crystal & space group & system & functional & remark & result \\
\hline
rock-salt barium sulfide & #225 & +1.6% equibiaxial strain in (001) & PBEsol & - & energy relative to the unstrained structure 5.070 meV per atom; direction-averaged in-plane stress σ$_{ip}$ (positive for tension) 1.675 GPa \\
RhCuAl4 & I422 & - & PBEsol & - & elastic stiffness constant C$_{44}$ 35.09 GPa; direction-averaged ω$_p$ 6.312 eV; basal-plane Drude plasma energy ħω_p 6.750 eV; c-axis Drude plasma frequency 5.328 eV; directionally averaged resistivity–mean free path product 9.936 10⁻¹⁶ Ω m²; ab-plane ρ × λ 8.919 10⁻¹⁶ Ω m² \\
CsO3Cl & R3m & - & PBEsol & without LO-TO splitting & ω$_{max}$(Γ) 899 1/cm \\
3R-copper indium oxide & - & - & PBEsol & doubtful & hole effective mass (harmonic mean over directions) 3.155 m₀ \\